Calculated properties

NaGaIn2Cl6 (R-3)
functional: PBEsol
formation energy per atom: -1.14 eV/atom

ordered PtSi0.5Ge0.5 (Pmc21)
functional: PET-OMAD-S (machine-learned potential)
speed of sound (shear waves, polycrystal): 2.001 km s⁻¹
Debye temperature (elastic): 269.0 K

niobium diphosphide (C2/m), +3.6% uniaxial strain along [010]
functional: optB88-vdW
V/N: 16.8 Å³ per atom

La1 Si1 Zn1 (P-6m2), +3% biaxial strain in the (0001) plane
functional: PBEsol
density of states within about 0.2 eV of the Fermi energy: 0.830 states/eV per atom
average Fermi velocity: 2.917 10⁵ m/s
total energy per atom referenced to zero strain: 21.58 meV/atom
mean in-plane stress (negative in compression): 5.116 GPa

Ca1 P2 Ru2 (I4/mmm)
functional: PBEsol+DMFT
maximum long-time d-shell magnetic moment in the paramagnetic phase: 0.034 μ_B
maximum equal-time d-shell moment: 1.413 μ_B
quasiparticle mass enhancement 1/Z: 1.073

CaMg2Ga2 (I4/mmm)
functional: r2SCAN
lowest zone-center optical phonon frequency (negative if imaginary): 101.2 cm-1

Bi1 Ca1 O3 (R3)
functional: HSE06
calculated minimum direct band gap: 3.267 eV

As1 Nb1 Si3 Ta1 (Cm), on the lattice of TaNbAsP3
functional: SOGGA
density of states within about 0.2 eV of the Fermi energy: 0.711 states/eV per atom